First-principles data

- S at the (11-22)[1-100] symmetric tilt grain boundary in hcp Ru, most stable site, one solute atom per 0.95 nm²: DFT (r2SCAN) shortest S–Ru interatomic distance involving the solute 2.33 Å, net atomic charge of the S solute (Bader) -0.57 e, Voronoi polyhedral volume of the S solute atom 13.8 Å3